Simulation summary

crystal, case, theory, remark, interatomic distance from In averaged over its first nearest neighbors (1NN) [Å], In off-centering distance [Å], average first-nearest-neighbor (1NN) distance at the host site prior to substitution [Å]
"In-doped GaP (F-43m, 7.7×10²⁰ cm⁻³, 3.12% of Ga sites substituted)", "ordered neutral dopants, r2SCAN lattice parameters of the pristine host, site symmetry -43m", r2SCAN, not checked against measurements, 2.497, 0.00, 2.361